Calculations on Cd3Al2Se6 (R3) with GW (G0W0 from r²SCAN) yield a calculated bandgap of 2.74 eV.
Calculations on Ag₂CdSiSeTe₃ (Cm, No. 8) (ordered P1 structure with 50% unlike-atom pairs) with DFT-LDA (remark: doubtful: it includes the strain energy of another functional's geometry) yield an E_rel (reference: Cm ordering, 50% unlike pairs) of 0.065 meV per atom.
Calculations on Cu₂MoBr₆ (R-3, No. 148) (keeping the Cu₂MoCl₆ lattice) with HSE06 hybrid DFT yield a magnetic moment of 0.22 μ_B/atom.
With PBEsol+D3, we obtain for MgHgTe₂ (Pmn2₁, No. 31) (+1.5% axial strain along [010] at fixed cross-section) a calculated min. direct gap of 0.640 eV.
With optB86b-vdW, we obtain for NiCu (Pm-3m, No. 221) a ΔEf of 0.08 eV per atom.
With mBJ, we obtain for ScGeTaO₆ (P4₂nm, No. 102) a direction-averaged hole mass mh (harmonic mean) of 2.165 m_0.
With r²SCAN+rVV10+SOC, we obtain for C2H4O2SSe (Pc) an average electron effective mass of 0.98 m_0.
With r2SCAN meta-GGA, we obtain for Ba₃NiO₄ (R-3c, No. 167) a largest atomic spin magnetic moment of 1.369 μB.
With BEEF-vdW, we obtain for Fe₂Ga₂Te₅ (P-3m1, No. 164) (remark: not the ground state; doubtful: the cell isn't fully relaxed) a ΔEf of -0.04 eV per atom.
Calculations on TiReS₄ (P-3m1, No. 164) (P = 4 GPa) with DFT-LDA yield a magnetic moment of 0.02 μ_B/atom.
With vdW-DF-cx, we obtain for AgIn₂H₇ (R-3m, No. 166) a mean density of states in a window of roughly ±0.2 eV centred on EF of 0.211 states/eV per atom.
With WC, we obtain for Ba₂OPo (P4/nmm, No. 129) a calculated bandgap of 1.62 eV.